{"formula": "Mo-substitutional Fe in freestanding ML 2H-MoS2", "xc": "hybrid DFT (HSE06)", "remark": "a hybrid suits the metal reservoir poorly; a lower bound, as the guest's own compounds aren't counted; not checked against measurements", "formation energy when neutral (Mo-rich, with Fe from bcc Fe) [eV]": 4.01, "formation energy when neutral (S-rich, with Fe from bcc Fe) [eV]": 1.09}
{"formula": "substrate-free 1L 2H-MoTe2 with one F adatom", "xc": "rev-vdW-DF2", "remark": "not checked against measurements", "formation energy when neutral (from F2 gas) [eV]": -1.37}
{"formula": "W_Se in free-standing monolayer 2H-WSe2 under 4% biaxial tensile strain", "xc": "rev-vdW-DF2", "remark": "not checked against measurements", "formation energy when neutral (from bcc W and solid Se) [eV]": 5.71, "formation energy when neutral (W-rich) [eV]": 5.03, "formation energy when neutral (Se-rich) [eV]": 7.06}
{"formula": "W-substitutional Ga in freestanding ML 2H-WS2", "xc": "hybrid DFT (HSE06)", "remark": "a lower bound, as the guest's own compounds aren't counted; not checked against measurements", "formation energy when neutral (W-rich, with Ga from solid Ga) [eV]": 4.94, "formation energy when neutral (S-rich, with Ga from solid Ga) [eV]": 2.19}